First-principles data

- five-coordinate site of α-AlF3(01-12), ligand transfer F* + AlCl(CH3)2 → Cl* + AlF(CH3)2, which hands Cl to a top Al atom (originally bonded to 5 F; already with 2 Cl in place of as many F), 1.92 nm² surface cell: HSE06-D3(BJ)//r²SCAN+rVV10 (remark: not checked against measurements; other bonds change too) final-state energy before desorption, relative to the separated reactants -0.77 eV
- reaction Rh(hfac)(CO)2* + H* → Rh(CO)2* + Hhfac* on Rh(100), Hhfac: hexafluoroacetylacetone (enol), hfac: hexafluoroacetylacetonate: r²SCAN+rVV10//rev-vdW-DF2 (remark: this method puts whole depositions too far uphill) reaction energy with each species adsorbed separately 0.24 eV
- scission of Me-amd* into CH3NC(CH3)NCH2* and H* on the Cu(111) slab, Me-amd: N,N'-dimethylacetamidinate: rev-vdW-DF2 (remark: not checked against measurements) reaction energy with each species adsorbed separately 0.62 eV
- reaction MoCp(CO)(NO)* → MoCp(NO)* + CO* on Mo(111): RPBE//rev-vdW-DF2 (remark: this method puts whole depositions too far uphill) reaction energy with each species adsorbed separately 0.29 eV
- SiH2SiH* → SiH2* + SiH* on Co/Si-terminated CoSi2(110): RPBE//rev-vdW-DF2 (remark: not checked against measurements) reaction energy with each species adsorbed separately -0.01 eV
- reaction HfCp(NH)Cl* → HfCp(NH)* + Cl* on Hf/N-terminated HfN(100): r²SCAN+rVV10//rev-vdW-DF2 (remark: this method puts whole depositions too far uphill) reaction energy with each species adsorbed separately 0.15 eV
- the reaction MoI2* + H* → MoI* + HI* on Mo/Si-terminated tetragonal MoSi2(110): optB88-vdW//rev-vdW-DF2 (remark: this method puts whole depositions too far uphill) reaction energy with each species adsorbed separately 1.87 eV
- RuAl(110), Al/Ru-terminated: cyclo[C(CHCH2)CHCHCHCH]* → cyclo[C(CHCH)CHCHCHCH]* + H*: optB88-vdW//rev-vdW-DF2 (remark: not checked against measurements) reaction energy with each species adsorbed separately -0.18 eV
- hydroxylated beta-Ga2O3 (010) surface with 5.8 terminal and 5.8 bridging OH groups per square nanometre, reaction O-GaEt2* + OH → O-GaEt(OH)* + Et (ligand's substitution by a radical; following O-H* + GaEt3 → O-GaEt2* + C2H6; the grafted Ga is bonded to one O and one OH of the surface), 1.37 nm² surface cell: RPBE//r²SCAN+rVV10 (remark: not checked against measurements) E(separated products) − E(separated reactants) -2.20 eV, E(separated products, best site found) − E(separated reactants) -2.67 eV, product-complex energy relative to the separated reactants (products adsorbed, not yet desorbed) -2.06 eV, energy needed to release the adsorbed product into the gas phase -0.14 eV
- otherwise adsorbate-free GaN(10-10) surface, reaction SiH3* → SiH2* + H* (decomposition of an adsorbed fragment; the group's H moves to a surface Ga atom that is three or more bonds from its site, and its Si atom bonds to a surface N atom that is two bonds from its site) at two bonded surface atoms (Ga-H and N-SiH3), 1.32 nm² surface cell: r²SCAN+rVV10 (remark: not checked against measurements) E_rxn 0.65 eV, ΔEr (product at best site found) -0.46 eV
- hydroxylated (101) surface of α-cristobalite SiO2, 4.9 OH nm⁻², all single silanols, reaction O-H* + Co(EtCp)2 → O-Co(EtCp)* + EtCpH (first ligand exchange), 1.63 nm² surface cell: HSE06-D3(BJ)//r²SCAN+rVV10 (remark: not checked against measurements; its electronic state is in doubt) E(separated products) − E(separated reactants) 0.12 eV, E(separated products, best site found) − E(separated reactants) -0.20 eV, energy needed to release the adsorbed product into the gas phase 0.31 eV
- the reaction OOH* → OH* + O* on Pt(111): r²SCAN+rVV10//rev-vdW-DF2 (remark: not checked against measurements) reaction energy with each species adsorbed separately -2.10 eV
- Br/Ge(100)-(2×1) with Br-Ge-Ge-Br dimers, etch step (*Ge)GeBr3 + HBr(g) → *GeH + GeBr4(g) (HBr breaking the last Ge-Ge back bond; once the site has reacted with 2 HBr), 1.28 nm² surface cell: r²SCAN+rVV10 (remark: not checked against measurements; includes the strain of a crowded layer; may include the relief of strain in an etched pit) net energy change from isolated reactants to isolated products -1.01 eV, adsorbed product complex energy with respect to the isolated reactants -1.45 eV, energy required to desorb the volatile reaction product 0.43 eV
- CH3OH* → CH3O* + H* on the Sc/Si-terminated ScSi(010) surface (lattice constants c < a < b): r²SCAN+rVV10//rev-vdW-DF2 (remark: not checked against measurements) reaction energy with each species adsorbed separately -1.33 eV
- step H2O* + I* → HI* + OH* on NiAl(100) with Al termination: r²SCAN+rVV10//rev-vdW-DF2 (remark: not checked against measurements) reaction energy with each species adsorbed separately 1.06 eV
- β-Si3N4(0001) with 6.0 × 10^14 cm⁻² NH2 and 6.0 × 10^14 cm⁻² NH, etch step (*N)HfF3 + HCl(g) → *NH + HfClF3(g) (HCl breaking the last Hf-N back bond; once the site has reacted with 2 HF; Hf in place of the reacting Si atom; the site also has a dative bond to *NH2), 1.50 nm² surface cell: rev-vdW-DF2//r²SCAN+rVV10 (remark: not checked against measurements) energy of reaction between the separated reactants and the separated products 0.46 eV, final-state energy before desorption, relative to the separated reactants -1.38 eV, energy of the desorbed gaseous product relative to its adsorbed state 1.84 eV
- reaction AlCpI* → Al(Cp)* + I* on Al/Cu-terminated η2-CuAl(001) (axes b < c < a): rev-vdW-DF2 (remark: this method puts whole depositions too far uphill; an adsorbate has partly split) reaction energy with each species adsorbed separately 0.03 eV
- the reaction Si2H6* → 2 SiH3* on Si-terminated IrSi(011) (axes b < a < c) precovered with 7.6 Si per nm², 1.57 nm² cell: rev-vdW-DF2 (remark: not checked against measurements) reaction energy with each species adsorbed separately -1.05 eV
- reaction Zr(C2H5)CpCl2* → Zr(C2H4)CpCl2* + H* on Al-terminated D023-ZrAl3(110): RPBE//rev-vdW-DF2 (remark: this method puts whole depositions too far uphill; a bond is so stretched that an adsorbate may be little more than its pieces) reaction energy with each species adsorbed separately 0.09 eV
- CNH2(ads) → CNH(ads) + H(ads) on Ti5Si3(0001) with mixed Si/Ti termination: r²SCAN+rVV10//rev-vdW-DF2 (remark: not checked against measurements; run without spin, with rev-vdW-DF2's change with spin added; the program warned about an electronic state; an adsorbed atom has sunk below the surface) reaction energy with each species adsorbed separately -1.76 eV
- bare (10-10)-oriented wurtzite ZnO substrate, reaction ZnEt* → Zn* + Et* (further dissociation; following ZnEt2 → ZnEt* + Et*; the grafted Zn is bonded to one O of the surface), 1.34 nm² surface cell: RPBE//r²SCAN+rVV10 (remark: not checked against measurements) E_rxn 1.78 eV, ΔEr (product at best site found) 1.36 eV
- otherwise bare Si0.5Ge0.5(001)-2×1 surface, biaxially strained by −2.0% to match the in-plane lattice of Si, reaction BCl* → B* + Cl* (decomposition of an adsorbed fragment; the group's Cl moves to a surface Si atom that is two bonds from its site) bridging the two atoms of one dimer (Si and Si), 2.36 nm² surface cell: rev-vdW-DF2//r²SCAN+rVV10 (remark: not checked against measurements; one random arrangement of the alloy) E_rxn 0.39 eV
- CH3C(CH3)NCHCH(a) → CH3C(CH3)N(a) + C2H2(a) at the Al-terminated Ni2Al3(10-11) surface: RPBE//rev-vdW-DF2 (remark: not checked against measurements) reaction energy with each species adsorbed separately -0.82 eV
- HfF(ads) + H(ads) → Hf(ads) + HF(ads) on Si-terminated HfSi(210) (axes b < c < a): RPBE//rev-vdW-DF2 (remark: this method puts whole depositions too far uphill) reaction energy with each species adsorbed separately 2.38 eV
- amorphous GeS2, reaction Ge-S + HCl → Ge-Cl + H-S of one molecule with one Ge-S bond, at one 2.27 Å bond picked as typical, with the attacked Ge bonded to 4 S, and the leaving S to 2 Ge at an angle of 82° to the bond: rev-vdW-DF2 on r²SCAN+rVV10 geometries (remark: the same calculation in r2SCAN+rVV10 missed its lab check on reaction energies; a learned potential made the glass) overall reaction energy from the free gas molecule and guest-free glass to the product (negative if downhill) -0.16 eV
- HCOOH* → CHOH* + O* on Ru(0001) precovered with 5.9 Cl/nm², surface cell area 1.02 nm²: RPBE//rev-vdW-DF2 (remark: not checked against measurements; an adsorbed state may be short-lived) reaction energy with each species adsorbed separately 0.54 eV
- Si(100)-(2×1) surface with one NH2 and one H per dimer (all NH2 on the same side of the dimer row), etch step (*Si)2(*SiH)Si(NH2) + HBr(g) → (*Si)2SiBr(NH2) + *SiH2 (HBr breaking the Si-Si dimer bond), 1.18 nm² surface cell: r²SCAN+rVV10 (remark: not checked against measurements) product energy relative to the separated reactants -1.10 eV
- clean InAs (110) facet, reaction Te (adatom) + As (top layer) → Te (top layer) + As (adatom) (an adatom's exchange into the top layer), 1.57 nm² surface cell: HSE06-D3(BJ)//r²SCAN+rVV10 (remark: not checked against measurements) E_rxn 0.16 eV
- Ta(110) with 3.3 F/nm² on the terrace, etch step *TaF2 + *F → TaF3(g) (the Ta is an adatom, and takes F from the terrace), 1.23 nm² surface cell: RPBE//r²SCAN+rVV10 (remark: not checked against measurements; a structure isn't fully relaxed) ΔE_rxn including desorption of the products 3.02 eV, energy of the desorbed gaseous product relative to its adsorbed state 2.09 eV, ΔE_des of the volatile product from its most stable adsorbed configuration located 2.57 eV
- surface reaction NiCl2* → NiCl* + Cl* on NiSi (111), Ni/Si-terminated, carrying 6.9 Cl per nm² beforehand, surface cell area 1.16 nm²: rev-vdW-DF2 (remark: this method puts whole depositions too far uphill; the layer rearranges into a higher form than its reference, and a lower one may exist) reaction energy with each species adsorbed separately -0.46 eV
- N2(ads) → 2 N(ads) on Ir(211) covered with 9.1 NH nm⁻², surface cell area 1.09 nm²: r²SCAN+rVV10//rev-vdW-DF2 (remark: not checked against measurements; the layer rearranges into a higher form than its reference, and a lower one may exist) reaction energy with each species adsorbed separately 1.53 eV
- bare anatase TiO2(001), etch step *Ti + *OH + HCl(g) → *Ti-Cl + H2O(g) (HCl turning OH into H2O; once the site has reacted with 1 HCl), 1.28 nm² surface cell: HSE06-D3(BJ)//r²SCAN+rVV10 (remark: not checked against measurements; other bonds change too; the surface is metastable, as it has a lower form) final-state energy before desorption, relative to the separated reactants -2.31 eV